DFT results

- Al1 O4 V2 (#141): r²SCAN+U largest atomic moment 1.83 μB, magnetisation 0.00 T, size of the spin polarisation at Fermi level 0.00 %
- ordered W₀.₅Mo₀.₅N₂ (#1): r2SCAN largest atomic moment 0.88 μB, magnetisation 0.00 T, size of the spin polarisation at Fermi level 6 %
- CsMnTe2 (I-4m2): HSE06 largest atomic moment 4.44 μB, magnetisation 0.30 T, lead of parallel spins over the best other order 6 meV per magnetic atom
- ZrTaV2Se6 (P21): r²SCAN+rVV10 largest atomic moment 2.21 μB, magnetisation 0.00 T, size of the spin polarisation at Fermi level 0.00 %, lead of parallel spins over the best other order -42 meV per magnetic atom
- Bi1 Cu3 O4 (#57): r²SCAN+rVV10 largest atomic moment 0.55 μB, magnetisation 0.00 T, lead of parallel spins over the best other order -62 meV per magnetic atom
- Cu2 O5 V1 (#62): r2SCAN largest atomic moment 0.68 μB, magnetisation 0.12 T, lead of parallel spins over the best other order 3.9 meV per magnetic atom
- Co3 Pd5 (#129): r2SCAN largest atomic moment 2.25 μB, magnetisation 0.83 T, size of the spin polarisation at Fermi level 65 %, lead of parallel spins over the best other order 11 meV per magnetic atom
- CrFe3Ru4 (P4/mmm): r2SCAN largest atomic moment 3.29 μB, magnetisation 0.00 T, size of the spin polarisation at Fermi level 0.00 %
- O5 Sn1 V2 (#15): r²SCAN+U+rVV10 largest atomic moment 1.48 μB, magnetisation 0.52 T, lead of parallel spins over the best other order 1 meV per magnetic atom
- GdTa3O9 (P21/m): r2SCAN (remark: the magnetic order is undecided) largest atomic moment 6.89 μB, magnetisation 0.00 T, lead of parallel spins over the best other order 0.0 meV per magnetic atom
- Cr1 Ru1 Te3 (#31): r²SCAN+rVV10 (remark: the magnetic order is undecided) largest atomic moment 3.83 μB, magnetisation 0.40 T, size of the spin polarisation at Fermi level 86 %
- Fe3GaO6 (Ia-3): r²SCAN+U largest atomic moment 3.96 μB, magnetisation 0.00 T, lead of parallel spins over the best other order -82 meV per magnetic atom